Calculated properties

Task: estimate the DFT (PBEsol) result for a β-Sn₃N₄(0001) slab (film 6.9 angstroms in thickness).
Answer: mean distance to the nearest neighbour 2.062 Å, distance between the film's outermost nuclei 7.339 Å and shortest distance between two atoms 2.046 Å

Task: estimate the DFT (PBEsol) result for the (001) surface of rock-salt AgCl in Fm-3m (8.2 Å film).
Answer: mean distance to the nearest neighbour 2.696 Å, distance between the film's outermost nuclei 5.576 Å and shortest distance between two atoms 2.665 Å

Task: estimate the DFT (r2SCAN) result for the (110) surface of chalcopyrite CdSnAs2 in I-42d (8.7 Å film).
Answer: mean distance to the nearest neighbour 2.603 Å, distance between the film's outermost nuclei 7.361 Å and shortest distance between two atoms 2.527 Å

Q: What does DFT (PBEsol) give for a MoTiN(100) slab in Imma (film 6.2 angstroms in thickness)?
A: The mean distance to the nearest neighbour is 2.004 Å, the distance between the film's outermost nuclei is 4.412 Å and the shortest distance between two atoms is 1.931 Å.

Task: estimate the DFT (PBE) result for the (11-20) surface of HgMgSeTe in R3m (13.5 Å film).
Answer: mean distance to the nearest neighbour 2.669 Å, distance between the film's outermost nuclei 12.24 Å and shortest distance between two atoms 2.552 Å

Q: What does DFT (PBEsol) give for a Li₄PCl(112̄0) slab in R3̄m (film 10.5 angstroms in thickness)?
A: The mean distance to the nearest neighbour is 2.400 Å, the distance between the film's outermost nuclei is 8.525 Å and the shortest distance between two atoms is 2.345 Å.

Q: What does DFT (PBEsol) give for a rocksalt TaC(110) slab in Fm3̄m (film 4.7 angstroms in thickness)?
A: The mean distance to the nearest neighbour is 2.170 Å, the distance between the film's outermost nuclei is 3.165 Å and the shortest distance between two atoms is 2.113 Å.

Q: What does DFT (PBEsol) give for a (010) film of SnSiO₄ (thickness ≈ 9 Å, indexed as {100} in the underlying tetragonal cell, Se substituted for the outermost O)?
A: The mean distance to the nearest neighbour is 1.881 Å, the height between the outermost atoms is 11.29 Å and the distance from a replaced site to the nearest atom of the rest of the film is 2.306 Å.

Task: estimate the DFT (r2SCAN) result for a (001) slab of clausthalite (PbSe) (film 18.5 angstroms in thickness).
Answer: mean distance to the nearest neighbour 2.897 Å, distance between the film's outermost nuclei 15.32 Å and shortest distance between two atoms 2.861 Å

Q: What does DFT (PBEsol) give for a Nb₂TaN₃(010) slab in Cm (film 8.8 angstroms in thickness)?
A: The mean distance to the nearest neighbour is 2.138 Å, the distance between the film's outermost nuclei is 7.186 Å and the shortest distance between two atoms is 2.026 Å.

Q: What does DFT (r2SCAN) give for a Ga₂AlAs₃(010) slab in Cmc2₁ (film 10.4 angstroms in thickness)?
A: The mean distance to the nearest neighbour is 2.416 Å, the distance between the film's outermost nuclei is 8.580 Å and the shortest distance between two atoms is 2.349 Å.

Task: estimate the DFT (PBEsol) result for a SnSi₃CGe₃(010) slab in Cm (film 3.8 angstroms in thickness).
Answer: mean distance to the nearest neighbour 2.128 Å, distance between the film's outermost nuclei 3.540 Å and shortest distance between two atoms 1.802 Å

Q: What does DFT (PBEsol) give for a CuZrSiAs(100) slab in P4/nmm (film 5.5 angstroms in thickness)?
A: The mean distance to the nearest neighbour is 2.513 Å, the distance between the film's outermost nuclei is 3.980 Å and the shortest distance between two atoms is 2.400 Å.

Q: What does DFT (PBEsol) give for a WTiGe(101̄0) slab in P6̄2m (film 12.1 angstroms in thickness)?
A: The mean distance to the nearest neighbour is 2.542 Å, the distance between the film's outermost nuclei is 10.37 Å and the shortest distance between two atoms is 2.456 Å.

Q: What does DFT (PBE) give for the (001) surface of TiW2 in C2/m (9.0 Å film)?
A: The mean distance to the nearest neighbour is 2.661 Å, the distance between the film's outermost nuclei is 8.051 Å and the shortest distance between two atoms is 2.625 Å.

Task: estimate the DFT (PBEsol) result for the (100) surface of Ga3AsSb2 in I-4m2 (8.5 Å film).
Answer: mean distance to the nearest neighbour 2.545 Å, distance between the film's outermost nuclei 7.020 Å and shortest distance between two atoms 2.427 Å

Task: estimate the DFT (PBE) result for an In₂SeS(100) slab in Pmn2₁ (film 8.2 angstroms in thickness).
Answer: mean distance to the nearest neighbour 2.535 Å, distance between the film's outermost nuclei 6.845 Å and shortest distance between two atoms 2.412 Å

Q: What does DFT (PBE) give for a NbTaAsP(010) slab in Imm2 (film 5.1 angstroms in thickness)?
A: The mean distance to the nearest neighbour is 2.519 Å, the distance between the film's outermost nuclei is 3.416 Å and the shortest distance between two atoms is 2.460 Å.

Q: What does DFT (PBEsol) give for a ZrN(101̄0) slab in P6₃/mmc (film 8.2 angstroms in thickness)?
A: The mean distance to the nearest neighbour is 2.223 Å, the distance between the film's outermost nuclei is 6.865 Å and the shortest distance between two atoms is 2.188 Å.

Q: What does PBE+D3(BJ) give for a sheet of CuMgClBr₃ in Cm (2 layers thick)?
A: The mean distance to the nearest neighbour is 2.490 Å, the height between the outermost atoms is 9.182 Å and the mean spacing of the layers is 6.130 Å.

Task: estimate the DFT (PBEsol) result for a Mo₃W(010) slab in Cmmm (film 11.1 angstroms in thickness).
Answer: mean distance to the nearest neighbour 2.651 Å, distance between the film's outermost nuclei 8.711 Å and shortest distance between two atoms 2.624 Å

Task: estimate the DFT (PBE) result for a (111) film of Al (~12 Å thick, outermost Al replaced by In).
Answer: mean distance to the nearest neighbour 2.858 Å, height between the outermost atoms 10.16 Å and distance from a replaced site to the nearest atom of the rest of the film 3.201 Å

Task: estimate the DFT (PBEsol) result for a (0001) film of AuMg₃ (~8 Å thick, outermost Mg replaced by Hg).
Answer: mean distance to the nearest neighbour 2.738 Å, height between the outermost atoms 7.298 Å and distance from a replaced site to the nearest atom of the rest of the film 2.858 Å

Task: estimate the PBE+D3(BJ) result for a sheet of ScSbSe2Te in R3m (1 layer).
Answer: mean distance to the nearest neighbour 2.766 Å, height between the outermost atoms 6.791 Å and lattice constant a 4.022 Å

Task: estimate the DFT (PBE) result for an Al₄Cu₃(100) slab in C2/m (film 4.3 angstroms in thickness).
Answer: mean distance to the nearest neighbour 2.584 Å, distance between the film's outermost nuclei 3.503 Å and shortest distance between two atoms 2.572 Å

Task: estimate the DFT (PBE) result for the (110) surface of CsCl-type LaHg in Pm-3m (13.8 Å film).
Answer: mean distance to the nearest neighbour 3.315 Å, distance between the film's outermost nuclei 10.93 Å and shortest distance between two atoms 3.264 Å

Task: estimate the DFT (PBE) result for the (010) surface of Ta2Mo3 in Fmmm (4.6 Å film).
Answer: mean distance to the nearest neighbour 2.607 Å, distance between the film's outermost nuclei 2.348 Å and shortest distance between two atoms 2.484 Å

Q: What does rev-vdW-DF2 give for a sheet of C in Fmmm (4 layers thick)?
A: The mean distance to the nearest neighbour is 1.423 Å, the height between the outermost atoms is 10.02 Å and the mean spacing of the layers is 3.339 Å.

Task: estimate the DFT (PBEsol) result for a ZrSe₂(100) slab in P2₁/c (film 19.2 angstroms in thickness).
Answer: mean distance to the nearest neighbour 2.610 Å, distance between the film's outermost nuclei 17.47 Å and shortest distance between two atoms 2.508 Å

Q: What does DFT (PBE) give for the (11-20) surface of hexagonal WC in P-6m2 (7.3 Å film)?
A: The mean distance to the nearest neighbour is 2.127 Å, the distance between the film's outermost nuclei is 5.628 Å and the shortest distance between two atoms is 2.046 Å.

Q: What does DFT (r2SCAN) give for a fcc La(001) slab in Fm3̄m (film 5.1 angstroms in thickness)?
A: The mean distance to the nearest neighbour is 3.630 Å, the distance between the film's outermost nuclei is 2.490 Å and the shortest distance between two atoms is 3.630 Å.

Task: estimate the DFT (PBE) result for a VTaC(112̄0) slab in P3m1 (film 7.6 angstroms in thickness).
Answer: mean distance to the nearest neighbour 2.033 Å, distance between the film's outermost nuclei 5.960 Å and shortest distance between two atoms 1.953 Å